DFT results

BaY2Si3O10 [P21/m] | derived from first-order quasi-harmonic phonons in HSE06 (with r2SCAN's k-mesh correction) | abs(mean αL(300–1000 K) − 5 × 10⁻⁶/K) by HSE06 1.1 ×10⁻⁶ K⁻¹